electron-impact dissociative attachment of SbCl₂(NCO) gas forming SbCl(NCO) and Cl⁻ | r2SCAN-D4//ωB97X-D3(BJ) (remark: not checked against measurements) | thermochemical threshold at 0 K -0.17 eV
polar orthorhombic (Pca21) ZrO₂ with Ba on 6.25% of the cation sites and W on 6.25% of the cation sites, mechanically free, single Zr₂₈Ba₂W₂O₆₄ SQS, monodomain, long axis as 1, polarization as 3, sign of P taken from the fluorite reference | PBEsol (remark: not checked against measurements) | second-order elastic constant C11 234 GPa | second-order elastic constant C22 301 GPa | second-order elastic constant C33 306 GPa | second-order elastic constant C23 112 GPa | second-order elastic constant C13 73 GPa | second-order elastic constant C12 93 GPa
lone platinum atom on a free-standing one-layer 1H-WSe₂ membrane with one vacant Se column (two Se atoms missing) | RPBE on r2SCAN+rVV10 geometries (remark: the same calculation in r2SCAN+rVV10 missed its lab check) | maximum binding energy over all sites, relative to the free atom (positive = bound) 4.38 eV | energy change from an adatom on the pristine sheet to the most stable site -2.64 eV
transition state in the aqueous cleavage of the Si-Si bond of SiH3-SiH3 (a cluster model of silicon) by HF with acetic acid, 3 further explicit waters, etchant at 1 mol/L, its parts already together, direct path with no adduct; at this point: Si-F forms, Si-Si breaks and 4 H transfers | ωB97M-V/SMD//B3LYP-D4 | Si-Si WBO (bond to leaving group) 0.15 | IAO charge on the central Si atom 1.00 e | IAO-derived partial atomic charge on the Si being displaced -0.13 e | bond order (Wiberg) of the nascent Si–F bond 0.55
W (space group No. 229), one helium atom captured by a single vacancy, 14-fold W-coordinated He, vacancy E_f included, He chemical potential set by He gas | r2SCAN (remark: not checked against measurements) | solution energy without ZPE correction 5.22 eV | heat of solution with zero-point correction 5.31 eV
gas-phase dissociative ionization e⁻ + AlMe(NEt2) → AlMe + NEt2⁺ (rearranged) + 2 e⁻ | PBE0-D3(BJ)//ωB97X-D3(BJ) (remark: not checked against measurements) | thermochemical threshold at 0 K 7.52 eV
h-BN (space group No. 194), B-site K | HSE06 (remark: the host's gap may be too narrow) | E(2-/1-) - E_VBM 3.39 eV | E_CBM - E(2-/1-) 2.13 eV
(2×1)-reconstructed Si(100) surface with one Cl per dimer atom, of which 6.8 per nm² are then replaced with F, recoil ejection of F from the surface, T = 0 K, cell area A = 1.18 nm², E_recoil = 6.915 eV, outward and ⊥ surface, outermost F bound to 1 surface Si, single trajectory | r2SCAN molecular dynamics | F height change z(6.73 fs) − z(0) 0.53 angstrom | F height change z(14.89 fs) − z(0) 1.06 angstrom | F height change z(25.4 fs) − z(0) 1.58 angstrom | F height change z(36.56 fs) − z(0) 2.01 angstrom | F height change z(53.1 fs) − z(0) 2.52 angstrom | F height change z(72.29 fs) − z(0) 3.03 angstrom
MoO₂I₂* dissociation to MoO₂I* + I* on C/Mo(110) with 8.9 C atoms/nm², simulation cell of 1.12 nm² in the surface plane | RPBE//rev-vdW-DF2 (remark: the layer has a lower arrangement that the search missed; the surface itself rearranges; the layer rearranges into a higher form than its reference, and a lower one may exist; may include a further rebuilding of the surface) | apparent activation barrier, referenced to the gas-phase reactant -4.42 eV
the aqueous cleavage of the B-O bond of B(OH)2-OSi(OH)3 (a cluster model of borosilicate glass) by H2F3⁻, 3 further explicit waters, etchant at 1 mol/L, associative path | ωB97M-V/C-PCM//B3LYP-D4 (remark: this method missed its lab check) | ΔGRC relative to isolated reactants (T = 25 °C) 11.7 kJ mol⁻¹ | Gibbs free energy of the first transition state (B-F bond formation and H transfer) relative to the separated reactants at 25 °C 41.0 kJ mol⁻¹ | ΔG for forming the first intermediate, an adduct, from the separate reactants at 25 °C 16.1 kJ mol⁻¹ | Gibbs free energy of the second intermediate (adduct) relative to the separated reactants at 25 °C 25.6 kJ mol⁻¹ | TS3 free energy vs. free reactants (B-O bond rupture, 25 °C) 29.0 kJ mol⁻¹ | ΔG of the product complex vs. separated reactants (25 °C) -1.9 kJ mol⁻¹
second transition state in the aqueous oxidation of the Si-Si bond of Si(SiH3)(OH)2-SiH3 (a cluster model of silicon) by H2O2 with NH3, 3 further explicit waters, etchant at 1 mol/L, its parts already together, multistep oxidation; at this point: Si-O forms, Si-Si breaks, O-O breaks and H transfer | B3LYP-D4/C-PCM | interatomic distance r(Si-Si) for the bond to the departing group 2.477 angstrom | abs(ν_imag) 353 cm⁻¹
AlAs, Ni interstitial defect | r2SCAN with HSE06 band edges (remark: a lower state may be missing) | E_ZPL (electron capture, initial charge +1) 1.48 eV | E_rel (e⁻ capture at q = +1) 0.19 eV | average phonon energy for electron capture in charge state +1 41 meV | HR factor S, lower limit (e⁻ capture, charge state +1) 4.6 | configuration-coordinate crossing-point barrier for electron capture by the +1 charge state 2.23 eV | photoluminescence linewidth at room temperature for recombination of a conduction-band electron with the defect in charge state +1 0.25 eV
gas-phase reaction SnI4 + HF → SnFI3 + HI | r2SCAN-D4//PBE0-D3(BJ) (remark: not checked against measurements; the barrier from the reactants' complex may be much higher) | ΔH^‡ at 298 K for one step, referenced to isolated reactants 68.6 kJ mol⁻¹
α-cristobalite SiO2(101) with 4.9 single silanols per nm², Ga atom (bonded to 3 C, and to O of the surface) of intact adsorbed GaMe3, coverage 0.61 per nm² | PBEsol ΔSCF on r2SCAN+rVV10 geometries (remark: its lab check passed, but had no case like this; its calibration, in a metal, may not carry over) | Ga 2p3/2 core-level binding energy (CLBE, from the surface's pre-adsorption vacuum level, aligned to one measured peak) 1121.83 eV
GaN, Ga-site Cr | r2SCAN | unpaired-spin count for q = +3 0.0 | unpaired-spin count for q = +2 1 | unpaired-spin count for q = +1 2 | unpaired-spin count for q = 0 3 | μ_Cr in the PAW sphere at defect charge state q = +2 1.06 μ_B | μ_Cr in the PAW sphere at defect charge state q = +1 1.84 μ_B
unsupported 4-cation-layer slab model of the (11-20) surface of α-Al₂O₃ (corundum, R-3c), Miller indices referred to a 4.8 × 4.8 × 13.0 Å cell, clean surface | r2SCAN+rVV10 (remark: not checked against measurements) | γ_surf (mean of both faces) 2.53 J m⁻² | energy relative to the bulk α (corundum, R-3c) phase 700.5 meV per cation | absolute value of the vacuum-level discontinuity across the film 0.00 eV